MACE-MPA-0 (machine-learned potential) gives V3N2 (R-3c) a modulus of rigidity (Hill average) of 104.3 GPa, a Young's modulus (Voigt–Reuss–Hill average) of 275.6 GPa, an elastic stiffness constant C11 of 390.8 GPa, an elastic stiffness constant C12 of 185.9 GPa, an elastic stiffness constant C13 of 206.9 GPa and an elastic stiffness constant C33 of 333.8 GPa.